crystal, system, theory, remark, result
"Al(111) slab, initially bare, with I surface coverage of 4.8 atoms per square nanometre", 0.83 nm^2 surface supercell, RPBE//r²SCAN+rVV10, r2SCAN+rVV10 missed its lab check on level shifts, work function 4.79 eV; change in work function from the unmodified surface 0.77 eV
a single Mo adatom on two layers of pseudomorphic Rh on Ru(0001), -, PBEsol, not checked against measurements; the added element's arrangement is assumed, hopping diffusion barrier in the easiest direction 0.540 eV
an O vacancy holding one H in amorphous In-Ga oxide (In:Ga = 1:1), "mean over 4 sites with 3 In + 1 Ga around the site, Fermi level at the conduction band minimum, against ½O2 and ½H2", HSE06, "a learned potential made the glass; not checked against measurements; some of its traps are shallow in r2SCAN, and may ionise in a larger cell", formation energy (charge -1) 4.69 eV
an isolated pair of neutral Ru and I atoms, "lowest electronic state found, relative to the separate atoms", scalar-relativistic r²SCAN, not checked against measurements, interaction energy (1.4 Å apart) 47.73 eV; interaction energy (1.5 Å apart) 30.28 eV; interaction energy (1.6 Å apart) 18.57 eV; interaction energy (1.8 Å apart) 5.625 eV; interaction energy (2 Å apart) 0.066 eV; interaction energy (2.2 Å apart) -2.155 eV
"PH3 on OH/H-terminated Si(100)-(2×1), one of each per dimer, with the OH groups all on one side of the dimer row", "molecular adsorption, coverage 0.85 nm⁻²", r²SCAN+rVV10, -, shortest nonbonded distance from adsorbate P to surface H 2.30 Å; largest change in P-H bond length on adsorption -0.008 Å
"GaN(0001) with NH2 on three of every four top Ga atoms and NH3 on the fourth, with adsorbed TiCl4", "molecular adsorption, coverage 0.95 nm⁻²", RPA@PBEsol//r²SCAN+rVV10, not checked against measurements; the slab has an unscreened polarization field, adsorption energy (negative if bound) -0.31 eV
low-density a-InGaZnO4 (ρ = 4.75 g/cm³), "O atom (neighbours Ga at 1.84 Å (which has 4 O), Zn at 1.88 Å (3 O), Ga at 1.98 Å (3 O); 3.1 Å from the defect) at an O vacancy (charge 0; the missing O was bonded to 1 Ga and 2 Zn; nearest metals Ga at 1.5 Å, Zn at 1.7 Å, Zn at 2.8 Å, In at 3.1 Å and Ga at 3.6 Å), spectral broadening 1 eV, measured ZnO peak used as the energy calibration standard", r²SCAN with half a core hole, such values missed their lab check; a learned potential made the glass, onset of the O K-edge absorption (where the cross-section reaches 0.25 Mb) 532.15 eV; centroid of the O K-edge absorption (over 528 to 548 eV) 538.67 eV; peak energy of the O K-edge absorption (1st of 2 peaks) 534.5 eV; peak energy of the O K-edge absorption (2nd of 2 peaks) 537.8 eV
normal-density amorphous SiO2 generated by bond switching, "one Kr atom, guest stationary in the most stable position of one cell, its centre 3.21 Å from the nearest atom of the empty glass, nearest guest–host pair Kr–O at 3.26 Å", r²SCAN+rVV10, the glass is a bond-switching model, harmonic wavenumber of the guest with the glass held still (highest mode) 80 cm-1; harmonic wavenumber of the guest with the glass held still (2nd highest mode) 40 cm-1; harmonic wavenumber of the guest with the glass held still (3rd highest mode) 40 cm-1
gaseous SnCl3I, name: trichloroiodotin, CCSD(T)//ωB97X-D3(BJ), "not checked against measurements; probably a little low, as the bonds to iodine come out too short", vertical electron affinity 1.40 eV; anion vertical detachment energy 3.44 eV
the gas-phase reaction WO(OiPr)4 → WO(OiPr)3 + OiPr, -, ωB97M(2)//PBE0-D3(BJ), not checked against measurements, bond dissociation enthalpy at 298 K 384.3 kJ/mol
reaction WF6(g) + SiH4(g) → W(SiH3)F5(g) + HF(g), -, ωB97M-V//ωB97X-D3(BJ), -, Eckart tunneling factor at the highest transition state (100 °C) 1.8; Eckart tunneling factor at the highest transition state (200 °C) 1.4; Eckart tunneling factor at the highest transition state (300 °C) 1.3; Eckart tunneling factor at the highest transition state (400 °C) 1.2
gas-phase ion-pair formation e⁻ + GeMe(OMe)3 → Ge(OMe)3⁺ + CH3⁻ + e⁻, -, ωB97M-V//ωB97X-D3(BJ), not checked against measurements, thermochemical threshold energy at 0 K 10.48 eV